formula & system & method & remark & result \\
\hline
Pt(CH$_{3}$)$_{2}$ + CH$_{3}$OH → PtH(CH$_{3}$O)(CH$_{3}$)$_{2}$ (gas phase, oxidative addition) & - & CCSD(T)//ωB97X-D3(BJ) & the same calculation in ωB97M-V missed its lab check on activation energies; its basis overbinds saddles with such heavy atoms, so the barrier is probably too low & ΔH‡ (298 K, singlet path, vs. separated reactants) 60.0 kJ mol⁻¹ \\
gas-phase reaction Ga(OiPr) → Ga(OH) + propene & - & CCSD(T)//PBE0-D3(BJ) & not checked against measurements & single-step barrier height in enthalpy at 298 K 265.4 kJ mol⁻¹ \\
gas-phase reaction Al(hfac)3 + H2O → Al(OH)(hfac)2 + Hhfac & hfac: hexafluoroacetylacetonato & r2SCAN-D4//PBE0-D3(BJ) & not checked against measurements; the saddle lies below the separated products; the barrier from the reactants' complex may be much higher & one-step enthalpic barrier at 298 K, measured from the isolated reactants 87.0 kJ mol⁻¹ \\
bimolecular gas-phase abstraction step Cl + Ga(CH$_{3}$)$_{3}$ → Ga(CH$_{2}$)(CH$_{3}$)$_{2}$ + HCl & - & CCSD(T)//ωB97X-D3(BJ) & the same calculation in ωB97M-V missed its lab check on activation energies; the saddle lies below the separated products; its basis overbinds saddles with such heavy atoms, so the barrier is probably too low & enthalpy of activation at 298 K (doublet pathway, from separated reactants) -22.9 kJ mol⁻¹ \\
the gas-phase silylation TiF4 + Si2H6 → Ti(SiH3)F3 + SiH3F & - & r2SCAN-D4//ωB97X-D3(BJ) & not checked against measurements & ΔH‡ (298 K, singlet path, vs. separated reactants) 143.4 kJ mol⁻¹ \\
the gas-phase reaction HfCl4 + HF → HfFCl3 + HCl & - & r2SCAN-D4//PBE0-D3(BJ) & not checked against measurements; the reactants first form a complex; the barrier from the reactants' complex may be much higher & one-step enthalpic barrier at 298 K, measured from the isolated reactants -12.1 kJ mol⁻¹ \\
gas-phase abstraction Ru(CH2CHCHCH2)(PhEt) + H → Ru(cyclo[C(CH2CH2)CHCHCHCHCH])(CH2CHCHCH2) + H2 & PhEt: ethylbenzene & PBE0-D3(BJ)//ωB97X-D3(BJ) & the same calculation in ωB97M-V missed its lab check on activation energies & enthalpy of activation at 298 K (doublet pathway, from separated reactants) 26.3 kJ mol⁻¹ \\
gas-phase allyl/hydride exchange Ni(C3H5)Cp + Si$_{2}$H$_{6}$ → Ni(H)Cp + CH$_{2}$CHCH$_{2}$SiH$_{2}$SiH$_{3}$ & - & r2SCAN-D4//ωB97X-D3(BJ) & not checked against measurements; the saddle lies below the separated products & H(TS) − H(separated reactants) at 298 K on the triplet (S = 1) surface 107.8 kJ mol⁻¹ \\
the gas-phase protolysis SiH(CH3)3 + HI → SiHI(CH3)2 + CH4 & - & r2SCAN-D4//ωB97X-D3(BJ) & the same calculation in ωB97M-V missed its lab check on activation energies & ΔH‡ (298 K, singlet path, vs. separated reactants) 121.5 kJ mol⁻¹ \\
the gas-phase insertion SiBr4 + SiH2 → SiH2BrSiBr3 & - & CCSD(T)//ωB97X-D3(BJ) & the same calculation in ωB97M-V missed its lab check on activation energies; its basis overbinds saddles with such heavy atoms, so the barrier is probably too low & ΔH‡ (298 K, singlet path, vs. separated reactants) -8.8 kJ mol⁻¹ \\
gas-phase reaction SiBr3CH3 → SiBr2CH2 + HBr & - & PBE0-D3(BJ) & the same calculation in ωB97M-V missed its lab check on main-group barriers; the saddle lies below the separated products & activation enthalpy of an individual reaction step at 298 K 313.7 kJ mol⁻¹; activation entropy of an individual reaction step at 298 K and 1 bar 22 J/(mol K) \\
gas-phase abstraction Cu(iPr-amd) + CH3 → Cu(CH3CH(CH3)NC(CH3)NC(CH3)CH3) + CH4 & iPr-amd: N,N'-diisopropylacetamidinate & PW6B95-D3(BJ)//ωB97X-D3(BJ) & the same calculation in ωB97M-V missed its lab check on activation energies & enthalpy of activation at 298 K (doublet pathway, from separated reactants) -45.1 kJ mol⁻¹ \\
the gas-phase reaction WO2I2 + H2 → WO2HI + HI & - & CCSD(T)//PBE0-D3(BJ) & not checked against measurements & one-step enthalpic barrier at 298 K, measured from the isolated reactants 151.3 kJ mol⁻¹ \\
gas-phase reaction Si(NiPr2)(OMe)3 → Si(NHiPr)(OMe)3 + propene & - & ωB97M(2)//PBE0-D3(BJ) & not checked against measurements & single-step barrier height in enthalpy at 298 K 292.0 kJ mol⁻¹ \\
the gas-phase abstraction Pt(MeCp)(CH3)3 + CH3 → Pt(MeCp)(CH2)(CH3)2 + CH4 & - & PW6B95-D3(BJ)//ωB97X-D3(BJ) & the same calculation in ωB97M-V missed its lab check on activation energies & enthalpy of activation at 298 K (doublet pathway, from separated reactants) 34.2 kJ mol⁻¹ \\
gas-phase reaction BiH2(NHtBu) → BiH2(NH2) + Me2C=CH2 & - & PBE0-D3(BJ) & not checked against measurements & single-step barrier height in enthalpy at 298 K 234.7 kJ mol⁻¹; one-step entropy change on activation at 298 K and 1 bar 6 J/(mol K) \\